DFT results

[r²SCAN shifted to the HSE06 gap with spin–orbit coupling] F5GaPb (C2/c): refractive index at 589 nm (at 26° from a) = 1.62, refractive index at 589 nm (along b) = 1.63, refractive index at 589 nm (at 45° from c) = 1.65
[DFT-r2SCAN] Sr2Pd3AgSb4 (P-4m2): interband ε2 (0.5 eV) = 68, interband ε2 (0.75 eV) = 44, interband ε2 (1 eV) = 32, interband ε2 (1.25 eV) = 22, interband ε2 (1.5 eV) = 12, interband ε2 (2 eV) = 6.2